Crystal & Symmetry & System & Method & Substitution energy E_sub [eV] \\
\hline
ordered Mg0.5Cd0.25Zn0.25S & I-42m & substitutional antimony on the zinc site, biaxial ε∥ = +1.2% on (001), doping level 1/4 & SevenNet-0 (machine-learned potential) & 2.00 \\